Calculated properties

Co3MoSi4 (R3)
functional: DFT-PBEsol
DOS within ~0.4 eV of EF: 0.753 states/eV per atom

Ag3TeS3 (P21/m)
functional: DFT-r2SCAN
DOS within ~0.4 eV of EF: 0.212 states/eV per atom

Ga5InSe3Te3 (Cm)
functional: rev-vdW-DF2
E_f: -0.41 eV/atom

CaCl2O4, neutral calcium-site vacancy in a sheet, 28 atoms/cell
functional: r²SCAN+rVV10
cell spin magnetic moment: 2 μ_B
largest atomic spin magnetic moment: 0.078 μ_B